Compound & Symmetry & Theory & Cell parameter a [angstrom] & Cell length c [angstrom] & Density ρ [g/cm^3] & avg. NN distance r_NN [angstrom] & Minimum first-shell coordination distance d_min of C [angstrom] & d_max from C to its first coordination shell [angstrom] \\
\hline
trigonal Ge6Si5C & P3m1, trigonal & PBEsol & 3.802 & 18.91 & 4.125 & 2.293 & 2.011 & 2.265 \\